Q: What does transition-state theory on r2SCAN+rVV10 give for the reaction MoF6 → MoF5* + F* on TiN (100), bare (cell footprint 1.16 nm², gas pressure set to 10 Pa) (remark: this method missed its lab check on sticking probabilities; a structure isn't fully relaxed; the path was followed in a higher electronic state)?
A: The log10 of the net rate per site in s⁻¹, ignoring competing reactions (150 °C) is 4.2, the log10 of the net rate per site in s⁻¹, ignoring competing reactions (250 °C) is 4.2, the log10 of the net rate per site in s⁻¹, ignoring competing reactions (350 °C) is 4.2 and the log10 of the net rate per site in s⁻¹, ignoring competing reactions (450 °C) is 4.1.

Task: estimate the transition-state theory on r2SCAN+rVV10 result for one HF molecule in amorphous SiC:H with a hydrogen content of 42 at.% (simulation cell Si₄₀C₄₄H₆₀) (bottleneck geometry for a single cell: centre to nearest atom of the empty glass 1.68 Å, shortest guest–glass separation H···H 1.30 Å) (remark: not checked against measurements; the glass is a bond-switching model; may hold only below about 10^4 Pa; uncertain by an order of magnitude or more; a real film may be far more permeable).
Answer: log10 of the permeability in mol/(m s Pa) (that cell's, dilute gas, 25 °C) -20.7

Q: What does rev-vdW-DF2 give for SiH₄* on Si-terminated C54-TiSi₂(111) precovered by Ti* at 17.6 nm⁻² (A = 1.36 nm²) (remark: an adsorbed state may be short-lived; it may split as it lands)?
A: The net Bader charge on the adsorbate is -0.18 e, the work function change on adsorption is -0.24 eV and the highest harmonic wavenumber of the adsorbate is 2181 cm-1.

Q: What does transition-state theory with Eckart tunneling on ωB97M-V//ωB97X-D3(BJ) give for the abstraction reaction B(CH₃)₃ + H → B(CH₂)(CH₃)₂ + H₂ in the gas phase?
A: The log10 of the reaction probability per collision (100 °C, high-pressure limit) is -4.9, the log10 of the reaction probability per collision (200 °C, high-pressure limit) is -4.3, the log10 of the reaction probability per collision (300 °C, high-pressure limit) is -3.8 and the log10 of the reaction probability per collision (400 °C, high-pressure limit) is -3.5.

Task: estimate the ωB97M-V/C-PCM//B3LYP-D4 result for HF attack with Si–N bond breaking at the Si(OH)₂-NH site of a Si(OH)₂NH(SiH₂NH) ring cluster representing silicon nitride in aqueous medium (extra explicit H2O: 3, etchant: 1 mol/L, pathway: direct, no adduct) (remark: this method missed its lab check).
Answer: Gibbs energy of the reactant complex relative to the separated reactants (25 °C) 10.0 kJ/mol, Gibbs energy of the transition state relative to the separated reactants (Si-F forms and Si-N breaks, 25 °C) 26.3 kJ/mol and Gibbs energy of the product complex relative to the separated reactants (25 °C) -109.3 kJ/mol

Task: estimate the RPBE//rev-vdW-DF2 result for CH₃CHO* -> CH₃CO* + H* on δ-Ni₂Si(100) with Ni termination, in the b < a < c setting.
Answer: activation barrier from the adsorbed reactant 0.30 eV and energy of the transition state relative to the gas-phase reactant -0.03 eV

Task: estimate the r2SCAN+rVV10 result for a shorted capacitor of tetragonal (P4mm) BaTiO3 (001) between SrO-ended SrRuO3(001) electrodes (17 cation planes thick, ending in TiO2, at -2.2% biaxial strain, cubic perovskite SrRuO3 strained to fit the film, abrupt single-domain model, at the interface that the polarization points toward) (remark: not checked against measurements).
Answer: areal density of contacts from the film's Ti to the electrode's O 6.6 per nm², shortest length of contacts from the film's Ti to the electrode's O 1.82 Å, mean length of contacts from the film's Ti to the electrode's O 1.82 Å, areal density of contacts from the film's O to the electrode's Sr 26.6 per nm², shortest length of contacts from the film's O to the electrode's Sr 2.84 Å and mean length of contacts from the film's O to the electrode's Sr 2.84 Å

Task: estimate the HSE06 at r2SCAN's lattice result for Ge on Y's site next to N on O's site in cubic Y2O3 (space group Ia-3) (charge +4, C1 symmetry).
Answer: mean distance from N to 2 O neighbours (for the defect's N) 1.441 Å